{"formula": "SiH3SiH2SiH2 on PF3-covered, Si-terminated Mo3Si(110) (PF3 coverage 3.7 nm⁻²)", "case": "1.35 nm² surface supercell", "xc": "rev-vdW-DF2", "remark": "this method missed its lab check on clean surfaces; an adsorbate has partly split", "shift in adsorption energy vs. the clean surface (positive if weaker) [eV]": 0.64}
{"formula": "H2O coadsorbed with EtCp on Ru(10-15) (EtCp preadsorbed at 1.8 nm⁻²)", "case": "1.69 nm² surface supercell", "xc": "RPBE//rev-vdW-DF2", "remark": "the same calculation in rev-vdW-DF2 missed its lab check on clean surfaces; the clean surface's cell may differ in width", "shift in adsorption energy vs. the clean surface (positive if weaker) [eV]": 0.34}
{"formula": "Rh(cod)Cp adsorbed on Rh(111) precovered with 7.6 O per nm²", "case": "1.57 nm² cell, cod: 1,5-cyclooctadiene", "xc": "rev-vdW-DF2", "remark": "this method missed its lab check on clean surfaces; the layer has a lower arrangement that the search missed; the search may have missed a lower arrangement of the layer", "shift in adsorption energy vs. the clean surface (positive if weaker) [eV]": 0.16}
{"formula": "Mo(C6H6)(CO)3 adsorbed on H-precovered Mo(110) with 11.4 H atoms per nm²", "case": "1.75 nm² surface supercell", "xc": "r2SCAN+rVV10//rev-vdW-DF2", "remark": "the same calculation in rev-vdW-DF2 missed its lab check on clean surfaces; it may split as it lands", "shift in adsorption energy vs. the clean surface (positive if weaker) [eV]": 0.77}
{"formula": "adsorbed SiH3CH3 on Me-amd-precovered (1.9 nm⁻²) Ni/Si-terminated NiSi(111)", "case": "1.54 nm² cell, Me-amd: N,N'-dimethylacetamidinate", "xc": "RPBE//rev-vdW-DF2", "remark": "the same calculation in rev-vdW-DF2 missed its lab check on clean surfaces; the clean surface's cell may differ in width", "shift in adsorption energy vs. the clean surface (positive if weaker) [eV]": 0.06}
{"formula": "atomic N on Cp-precovered Ir(111) (1.9 Cp/nm²)", "case": "1.61 nm² surface supercell", "xc": "r2SCAN+rVV10//rev-vdW-DF2", "remark": "the same calculation in rev-vdW-DF2 missed its lab check on clean surfaces; the layer has a lower arrangement that the search missed; the clean surface's cell may differ in width", "shift in adsorption energy vs. the clean surface (positive if weaker) [eV]": 0.08}
{"formula": "Al(CH3)3 adsorbed on Al/Ni-terminated NiAl(110) precovered with 3.0 (EtCp) per nm²", "case": "1.64 nm² cell", "xc": "optB88-vdW//rev-vdW-DF2", "remark": "the same calculation in rev-vdW-DF2 missed its lab check on clean surfaces; it may split as it lands; the clean surface's cell may differ in width; it binds differently on the clean surface", "shift in adsorption energy vs. the clean surface (positive if weaker) [eV]": -0.01}